DFT results

* gaseous RuCp(SiH3)(CO), name: carbonyl(cyclopentadienyl)(silyl)ruthenium: ωB97M-V//ωB97X-D3(BJ) Ru 4d share of the orbital emptied by vertical ionization 50 %, C 2p share of the orbital emptied by vertical ionization 26 %, O 2p share of the orbital emptied by vertical ionization 10 %, Si 3p share of the orbital emptied by vertical ionization 8 %, root-mean-square radius of the orbital emptied by vertical ionization 1.8 Å
* gaseous Ru(C6H6)(chd), name: (benzene)(1,3-cyclohexadiene)ruthenium: ωB97M-V//ωB97X-D3(BJ) Ru 4d share of the orbital emptied by vertical ionization 49 %, C 2p share of the orbital emptied by vertical ionization 43 %, root-mean-square radius of the orbital emptied by vertical ionization 1.9 Å
* gaseous RuCpH(CO)2, name: dicarbonyl(cyclopentadienyl)hydridoruthenium: ωB97M-V//ωB97X-D3(BJ) Ru 4d share of the orbital emptied by vertical ionization 50 %, C 2p share of the orbital emptied by vertical ionization 33 %, O 2p share of the orbital emptied by vertical ionization 11 %, root-mean-square radius of the orbital emptied by vertical ionization 1.8 Å
* gaseous RuO2F2, name: difluorodioxoruthenium: ωB97M-V//ωB97X-D3(BJ) Ru 4d share of the orbital emptied by vertical ionization 53 %, F 2p share of the orbital emptied by vertical ionization 22 %, O 2p share of the orbital emptied by vertical ionization 22 %, root-mean-square radius of the orbital emptied by vertical ionization 1.4 Å
* gaseous RuF(CO), name: carbonylfluororuthenium: ωB97M-V//ωB97X-D3(BJ) (remark: not a one-electron transition, so may not be a spectrum's first strong band) Ru 4d share of the orbital emptied by vertical ionization 76 %, F 2p share of the orbital emptied by vertical ionization 10 %, O 2p share of the orbital emptied by vertical ionization 7 %, C 2p share of the orbital emptied by vertical ionization 6 %, root-mean-square radius of the orbital emptied by vertical ionization 1.4 Å
* gaseous Ru(Me-amd), name: (N,N'-dimethylacetamidinato)ruthenium: ωB97M-V//ωB97X-D3(BJ) (remark: a ground state's spin is unsure; not a one-electron transition, so may not be a spectrum's first strong band) Ru 4d share of the orbital emptied by vertical ionization 66 %, N 2p share of the orbital emptied by vertical ionization 18 %, N 2s share of the orbital emptied by vertical ionization 6 %, share of the orbital emptied by vertical ionization that lies outside the free atoms' occupied shells 7 %, root-mean-square radius of the orbital emptied by vertical ionization 1.6 Å
* gaseous Ru(CO)2(N2), name: dicarbonyl(dinitrogen)ruthenium: ωB97M-V//ωB97X-D3(BJ) Ru 4d share of the orbital emptied by vertical ionization 80 %, Ru 5s share of the orbital emptied by vertical ionization 16 %, root-mean-square radius of the orbital emptied by vertical ionization 1.3 Å
* gaseous RuH(PF3)2, name: hydridobis(trifluorophosphine)ruthenium: ωB97M-V//ωB97X-D3(BJ) Ru 4d share of the orbital emptied by vertical ionization 51 %, P 3s share of the orbital emptied by vertical ionization 18 %, P 3p share of the orbital emptied by vertical ionization 16 %, F 2p share of the orbital emptied by vertical ionization 7 %, share of the orbital emptied by vertical ionization that lies outside the free atoms' occupied shells 8 %, root-mean-square radius of the orbital emptied by vertical ionization 1.8 Å
* gaseous RuEt, name: ethylruthenium: ωB97M-V//ωB97X-D3(BJ) (remark: a species has a lower, rearranged form) Ru 4d share of the orbital emptied by vertical ionization 98 %, root-mean-square radius of the orbital emptied by vertical ionization 1.1 Å
* gaseous RuCl2(NH2), name: amidodichlororuthenium: ωB97M-V//ωB97X-D3(BJ) Ru 4d share of the orbital emptied by vertical ionization 69 %, Cl 3p share of the orbital emptied by vertical ionization 30 %, root-mean-square radius of the orbital emptied by vertical ionization 1.6 Å
* gaseous Ru(CO)2, name: dicarbonylruthenium: ωB97M-V//ωB97X-D3(BJ) Ru 4d share of the orbital emptied by vertical ionization 81 %, Ru 5s share of the orbital emptied by vertical ionization 14 %, root-mean-square radius of the orbital emptied by vertical ionization 1.3 Å
* gaseous RuF2Cl, name: chlorodifluororuthenium: ωB97M-V//ωB97X-D3(BJ) Ru 4d share of the orbital emptied by vertical ionization 56 %, Cl 3p share of the orbital emptied by vertical ionization 42 %, root-mean-square radius of the orbital emptied by vertical ionization 1.5 Å
* gaseous RuClBr, name: bromochlororuthenium: ωB97M-V//ωB97X-D3(BJ) Ru 4d share of the orbital emptied by vertical ionization 100 %, root-mean-square radius of the orbital emptied by vertical ionization 1.0 Å
* gaseous Ru(acac)(CO)2, name: (acetylacetonato)dicarbonylruthenium: ωB97M-V//ωB97X-D3(BJ) Ru 4d share of the orbital emptied by vertical ionization 34 %, O 2p share of the orbital emptied by vertical ionization 32 %, C 2p share of the orbital emptied by vertical ionization 31 %, root-mean-square radius of the orbital emptied by vertical ionization 2.2 Å
* gaseous Ru(Me-amd)2, name: bis(N,N'-dimethylacetamidinato)ruthenium: ωB97M-V//ωB97X-D3(BJ) Ru 4d share of the orbital emptied by vertical ionization 76 %, Ru 5s share of the orbital emptied by vertical ionization 17 %, root-mean-square radius of the orbital emptied by vertical ionization 1.3 Å
* gaseous RuCp(SiH3)(CO)2, name: dicarbonyl(cyclopentadienyl)(silyl)ruthenium: ωB97M-V//ωB97X-D3(BJ) Ru 4d share of the orbital emptied by vertical ionization 38 %, C 2p share of the orbital emptied by vertical ionization 36 %, O 2p share of the orbital emptied by vertical ionization 12 %, Si 3p share of the orbital emptied by vertical ionization 8 %, root-mean-square radius of the orbital emptied by vertical ionization 2.0 Å
* gaseous Ru(MeCp)H, name: hydrido(methylcyclopentadienyl)ruthenium: ωB97M-V//ωB97X-D3(BJ) Ru 4d share of the orbital emptied by vertical ionization 78 %, C 2p share of the orbital emptied by vertical ionization 13 %, H 1s share of the orbital emptied by vertical ionization 6 %, root-mean-square radius of the orbital emptied by vertical ionization 1.4 Å
* gaseous Ru(OH)2, name: dihydroxoruthenium: ωB97M-V//ωB97X-D3(BJ) Ru 4d share of the orbital emptied by vertical ionization 46 %, Ru 5s share of the orbital emptied by vertical ionization 28 %, O 2p share of the orbital emptied by vertical ionization 22 %, root-mean-square radius of the orbital emptied by vertical ionization 1.5 Å